DFT results

r²SCAN+rVV10 run on antimonselite (diantimony triselenide), Li_i defect finished: Bader charge of the Li atom (defect charge +1) = 0.88 e
r2SCAN run on polar orthorhombic hafnium(IV) oxide (Pca2_1), Li_Hf defect finished: Bader charge of the Li atom (defect charge +3) = 0.91 e